Simulation summary

We ran RPBE-D3//r2SCAN+rVV10 on hexafluorobutadiene adsorbed on α-cristobalite SiO2(101) with 4.9 Si-CH3 per nm² (coverage 0.61 per nm², reacted: C5H3F6 (with CH3 from the surface, on Si)) (remark: not checked against measurements; other products may be lower) and found that its reactive adsorption energy from the gas (negative if exothermic) is -0.42 eV.
We ran rev-vdW-DF2//r2SCAN+rVV10 on SOCl2 adsorbed on bare Si(100), with buckled dimers (p(2×2)) (coverage 0.85 per nm², reacted: split into SO (on Si) and 2 × Cl (on Si), 2 S-Cl bonds opened) (remark: the same calculation in r2SCAN+rVV10 missed its lab check; other products may be lower) and found that its reactive adsorption energy from the gas (negative if exothermic) is -6.22 eV.
We ran r2SCAN+rVV10 on SiMe3Cl adsorbed on hydroxylated monoclinic HfO2(001), with 7.6 bridging OH per nm² (coverage 0.95 per nm², reacted: split into SiC3H9 (on O) and Cl (on Hf), 1 Si-Cl bond opened) (remark: not checked against measurements; other products may be lower) and found that its reactive adsorption energy from the gas (negative if exothermic) is -1.40 eV.
When Mo(C6H6)2 on Mo(110) with one threefold-hollow O per two surface Mo atoms in a (2×1) arrangement (coverage 0.89 per nm², reacted: split into MoC6H6 (on Mo and O) and C6H6 (unbound), 6 Mo-C bonds opened) is calculated with rev-vdW-DF2 (remark: not checked against measurements; other products may be lower), the reactive adsorption energy from the gas (negative if exothermic) is -2.42 eV.
When SiBr4 adsorbate on non-crystalline Al2O3 with an areal density of 7.2 OH groups per nm² (coverage 0.90 per nm², reacted: split into SiOHBr3 (with OH from the surface, unbound) and Br (on Al), 1 Br-Si bond opened) is calculated with ωB97M-V//r2SCAN+rVV10 (remark: not checked against measurements; one small patch, and a learned potential made the glass; the surface is metastable, as it has a lower form; other products may be lower), the reactive adsorption energy from the gas (negative if exothermic) is -1.73 eV.